Computed values

We ran r2SCAN on Ba₅NiPd₃Zn [#36] and found that its density is 5.94 g/cm^3, its decomposition energy (negative if stable) is 67 meV atom⁻¹, its atomisation energy per atom is 3.23 eV atom⁻¹ and its DOS at the Fermi level is 0.58 per eV per atom.
When BaSr₂(O₂)₃ [#12] is calculated with r2SCAN, the density is 5.09 g/cm^3, the decomposition energy (negative if stable) is 15 meV atom⁻¹ and the atomisation energy per atom is 4.60 eV atom⁻¹.
When Pt₃Au [#166] is calculated with r2SCAN, the density is 20.55 g/cm^3, the decomposition energy (negative if stable) is 23 meV atom⁻¹, the atomisation energy per atom is 5.09 eV atom⁻¹ and the DOS at the Fermi level is 1.32 per eV per atom.
We ran r2SCAN+rVV10 on ReI₃ [#12] and found that its density is 6.30 g/cm^3, its decomposition energy (negative if stable) is 10 meV atom⁻¹ and its atomisation energy per atom is 3.15 eV atom⁻¹. Experimentally, ReI3 (phase not stated) has a density of 6.37 g/cm³.
When Tm₆Ta₅C₁₁ [#166] is calculated with r2SCAN, the density is 11.98 g/cm^3, the decomposition energy (negative if stable) is 39 meV atom⁻¹ and the DOS at the Fermi level is 0.16 per eV per atom.
We ran r2SCAN+rVV10 on In₃Te₂ [#164] and found that its density is 6.55 g/cm^3, its decomposition energy (negative if stable) is 48 meV atom⁻¹, its atomisation energy per atom is 2.89 eV atom⁻¹ and its DOS at the Fermi level is 0.30 per eV per atom.
We ran r2SCAN on HgW2Se2S2 [R-3m] and found that its density is 8.70 g/cm^3, its decomposition energy (negative if stable) is 21 meV atom⁻¹ and its atomisation energy per atom is 4.54 eV atom⁻¹.
When KYZn₄P₄ [#164] is calculated with r2SCAN+rVV10, the density is 4.25 g/cm^3, the decomposition energy (negative if stable) is -29 meV atom⁻¹ and the atomisation energy per atom is 3.35 eV atom⁻¹.
We ran PBEsol on Ti₆C₅O [#123] and found that its density is 5.11 g/cm^3, its decomposition energy (negative if stable) is 41 meV atom⁻¹ and its DOS at the Fermi level is 0.24 per eV per atom.
When Ti₆Nb₂N₈Te [#65] is calculated with r2SCAN, the density is 5.50 g/cm^3, the atomisation energy per atom is 6.35 eV atom⁻¹ and the DOS at the Fermi level is 0.425 per eV per atom.
We ran PBEsol on Sc₂AlC [#194] and found that its density is 3.11 g/cm^3, its decomposition energy (negative if stable) is 127 meV atom⁻¹ and its DOS at the Fermi level is 0.55 per eV per atom.
When La₇Cu₁₆AuO₃₂ [#1] is calculated with r2SCAN+U, the density is 6.71 g/cm^3 and the decomposition energy (negative if stable) is 42 meV atom⁻¹.
When SiB3 [Imma] is calculated with SCAN, the density is 2.49 g/cm^3. When SiB3 (Imma) is measured, the density is 2.52 g/cm³ (orthorhombic).
We ran r2SCAN+rVV10 on MgIn₉ [#166] and found that its density is 6.98 g/cm^3, its decomposition energy (negative if stable) is 17 meV atom⁻¹, its atomisation energy per atom is 2.58 eV atom⁻¹ and its DOS at the Fermi level is 0.42 per eV per atom.
We ran r2SCAN on Co₃IrPd₄ [#99] and found that its density is 12.22 g/cm^3, its decomposition energy (negative if stable) is 41 meV atom⁻¹, its atomisation energy per atom is 4.69 eV atom⁻¹ and its DOS at the Fermi level is 0.73 per eV per atom.
When Na2LiBa4AgTe4F4 [P-4m2] is calculated with r2SCAN+rVV10, the density is 5.43 g/cm^3, the decomposition energy (negative if stable) is 118 meV atom⁻¹ and the atomisation energy per atom is 4.22 eV atom⁻¹.
When Th₈N [#225] (spin polarisation off) is calculated with r2SCAN, the density is 11.73 g/cm^3, the atomisation energy per atom is 6.11 eV atom⁻¹ and the DOS at the Fermi level is 0.956 per eV per atom.
We ran r2SCAN on Sr₁₀Ce₂Cu₃O₆N₆ [#12] and found that its density is 5.43 g/cm^3, its decomposition energy (negative if stable) is 47 meV atom⁻¹, its atomisation energy per atom is 4.90 eV atom⁻¹ and its DOS at the Fermi level is 0.31 per eV per atom.
When Mg2Cu7Ag3 [R-3m] is calculated with r2SCAN, the density is 7.66 g/cm^3, the decomposition energy (negative if stable) is 103 meV atom⁻¹, the atomisation energy per atom is 3.24 eV atom⁻¹ and the DOS at the Fermi level is 0.30 per eV per atom.
We ran r2SCAN on KBaPt₄ [#216] and found that its density is 13.04 g/cm^3, its decomposition energy (negative if stable) is -24 meV atom⁻¹, its atomisation energy per atom is 4.89 eV atom⁻¹ and its DOS at the Fermi level is 0.28 per eV per atom.
We ran r2SCAN on Rb₂CdO₂ [#14] and found that its density is 4.94 g/cm^3, its decomposition energy (negative if stable) is 38 meV atom⁻¹ and its atomisation energy per atom is 2.86 eV atom⁻¹.
We ran r2SCAN+D4 on Bi3SbTe6 [R-3m] and found that its density is 7.21 g/cm^3 and its decomposition energy (negative if stable) is -2 meV atom⁻¹.
When LaSiO₃ [#14] is calculated with r2SCAN, the density is 4.74 g/cm^3, the decomposition energy (negative if stable) is 43 meV atom⁻¹ and the atomisation energy per atom is 6.74 eV atom⁻¹.
When Ta₅Ir₃₁Pd₄ [#187] is calculated with r2SCAN, the density is 20.74 g/cm^3, the decomposition energy (negative if stable) is 51 meV atom⁻¹, the atomisation energy per atom is 7.25 eV atom⁻¹ and the DOS at the Fermi level is 0.76 per eV per atom.
We ran HSEsol on ScTaN [#129] and found that its density is 9.85 g/cm^3 and its decomposition energy (negative if stable) is 55 meV atom⁻¹.
We ran r2SCAN on SrCaS₂ [#166] and found that its density is 3.15 g/cm^3, its decomposition energy (negative if stable) is 13 meV atom⁻¹ and its atomisation energy per atom is 4.90 eV atom⁻¹.
We ran r2SCAN on AlIr₂O₆ [#136] and found that its density is 9.33 g/cm^3, its decomposition energy (negative if stable) is -9 meV atom⁻¹, its atomisation energy per atom is 5.45 eV atom⁻¹ and its DOS at the Fermi level is 0.35 per eV per atom.
When Cr₄ZrN₅ [#12] is calculated with r2SCAN, the density is 6.36 g/cm^3, the decomposition energy (negative if stable) is 54 meV atom⁻¹, the atomisation energy per atom is 5.38 eV atom⁻¹ and the DOS at the Fermi level is 0.22 per eV per atom.
When Ni2ZnSi3 [P-4m2] (no spin) is calculated with r2SCAN, the density is 5.58 g/cm^3, the atomisation energy per atom is 4.46 eV atom⁻¹ and the DOS at the Fermi level is 0.249 per eV per atom.
We ran r2SCAN+U+rVV10 on Cu₉O₁₀ [#2] and found that its density is 6.06 g/cm^3, its decomposition energy (negative if stable) is 59 meV atom⁻¹ and its DOS at the Fermi level is 0.12 per eV per atom.
When brownmillerite-type Sr₂FeScO₅ is calculated with r2SCAN+U, the density is 4.58 g/cm^3 and the decomposition energy (negative if stable) is -1 meV atom⁻¹.
When CuTiTaO₅ [#62] is calculated with r2SCAN, the density is 5.40 g/cm^3, the decomposition energy (negative if stable) is 70 meV atom⁻¹ and the atomisation energy per atom is 6.47 eV atom⁻¹.